Computed values

formula; symmetry; case; theory; remark; result
La₂CoAg; P2₁/m; -; r2SCAN meta-GGA; -; min. internuclear distance 2.511 Å
ZnB2CrO6; R-3; -; PBEsol+DMFT; -; "largest long-lived d-shell local moment in the paramagnetic state 2.014 μB; largest instantaneous d-shell magnetic moment 2.334 μB"
FeBi₂HfO₆; P2₁/c; -; GGA-PBEsol; -; max. atomic spin moment m_s 3.429 μB
YZrMo₄; F-43m; neutral Y monovacancy (VY), 24-atom supercell; GGA-PBEsol; -; density of states within about 0.4 eV of the Fermi energy 1.038 states/eV per atom
ordered In₀.₈Ga₀.₂As; R3m; -; PBEsol+D3(BJ); doubtful: it includes the strain energy of another functional's geometry; heat of formation -0.1 eV atom⁻¹
KScTi2O6; C2/c; (001) surface, 8.8 Å film; GGA-PBEsol; -; electron affinity (EA) 2.6 eV
W₃VS₇Se; Pm; neutral S monovacancy (v_S) (site 4 of 7), 24-atom supercell; PBEsol+DMFT; -; "largest long-lived d-shell local moment in the paramagnetic state 0.271 μB; largest instantaneous d-shell magnetic moment 1.802 μB"
FeNi2; -; (001) film, about 9 Å thick; r2SCAN meta-GGA; -; E_vac − E_F 4.7 eV
Ba3Ca; C2/m; Hf substituting for Ca, 1 in 8; HSE06 hybrid DFT; -; substitution energy E_sub 3.4 eV
Nb₄W₃Mo₂; P-3m1; (10-10) surface plane, 15.6 Å thick film; GGA-PBEsol; -; density of states within about 0.2 eV of the Fermi energy 0.739 states/eV per atom
Sr₄O₂TeSe; Amm2; -; r2SCAN+D4; doubtful: it includes the strain energy of another functional's geometry; heat of formation -2.5 eV atom⁻¹
BeZnSi₂P₄; Ama2; -; GGA-PBEsol; -; average volume per atom 18 Å3/atom
Nb₃GaC₂; P6₃/mmc; Pb-on-Ga substitution (PbGa), 1 in every 8 substituted; SevenNet-l3i5 (machine-learned potential); -; substitution energy E_sub 0.9 eV
ordered WSTe₀.₅Se₀.₅; Imm2; -; rev-vdW-DF2; -; heat of formation -0.6 eV atom⁻¹
Y4SeS2; R-3m; Br substituting for S, 1 in 8; HSE06 hybrid DFT; -; density of states within about 0.4 eV of the Fermi energy 0.461 states/eV per atom
Hf₃Ti₂In₃; P6₃/mcm; (11-20) surface plane, 8.2 Å thick film; HSE12s; -; E_vac − E_F 4.5 eV